Calculated properties

* MnCr$_{2}$O$_{8}$, neutral Mn-on-Cr antisite ($\mathrm{Mn_{Cr}}$) in a sheet, 33-atom simulation cell: LDA (remark: doubtful) WF 7.73 eV
* tetragonal K$_{2}$TeBr$_{4}$I$_{2}$ (I4/m), Bi on the Te site ($\mathrm{Bi_{Te}}$), substitution level 1/4: LDA (remark: doubtful) total spin magnetic moment of the cell 0.019 Bohr magnetons, highest spin magnetic moment among all atomic sites 0.002 Bohr magnetons
* tetragonal CaPd$_{2}$PAs (I4mm), (100) face, t$_{film}$ = 8.4 Å: r2SCAN+D3(BJ) WF 4.07 eV
* orthorhombic ordered Mg$_{0.5}$Zn$_{0.5}$O (Pmmn), (100) face, t$_{film}$ = 4.5 Å: PBEsol surface energy σ 2.08 J m⁻²